BaMg2Bi2 (I4/mmm, no. 139), (101) facet, 4.4 Å thick layer / hybrid DFT (HSE06) / ionization potential 4.10 eV
Cs2SrZn2S4 (C2/m, no. 12), (010) facet, 8.1 Å thick layer / DFT-PBEsol / ionization potential 4.17 eV
ZrPt4S5Se5 (Cm, no. 8), 2D form, layer count 1 / rVV10 (remark: doubtful) / ionization potential 5.85 eV
Cd3Hg2S2Te3 (R3m, no. 160), (11-20) facet, 4.4 Å thick layer / DFT (r2SCAN) / ionization potential 5.60 eV
Cs2KIrH6 (Fm-3m), (110) surface, 9.3 Å film / MGGAC / ionization potential 3.61 eV
LiGaO2 (I-42d), (110) surface, 7.9 Å film / DFT-PBEsol / ionization potential 6.31 eV
KCNS (Pbcm), (010) surface, 6.6 Å film / HSE06@PBE / ionization potential 6.88 eV
Ca2PN3 (Cmce, no. 64), (001) facet, 16.8 Å thick layer / DFT (r2SCAN) / ionization potential 4.25 eV
RhAsTe, thin (001)-oriented layer, approx. thickness 12 Å, Bi instead of the outermost As / hybrid DFT (HSE06) / ionization potential 4.73 eV
Cs2LuAgF6 (Fm-3m), (110) surface, 9.7 Å film / DFT (r2SCAN) / ionization potential 6.00 eV
Ba2SrSb2 (P-3m1, no. 164), (11-20) facet, 8.6 Å thick layer / hybrid DFT (HSE06) / ionization potential 3.29 eV
Hf3TiS4Se4 (Pm, no. 6), 2D form, 2L / TASK / ionization potential 6.09 eV
Hg4ZnS5 (I-4m2, no. 119), (100) facet, 8.1 Å thick layer / HSE12 / ionization potential 6.29 eV
gadolinium vanadate, thin (100)-oriented layer, thickness t ≈ 7 Å / hybrid DFT (HSE06) / ionization potential 8.32 eV
KLiMnCl6 (P312, no. 149), (11-20) facet, 6.2 Å thick layer / hybrid DFT (HSE06) / ionization potential 8.29 eV
SrO3 (Aea2, no. 41), (100) facet, 17.6 Å thick layer / DFT-PBEsol / ionization potential 4.08 eV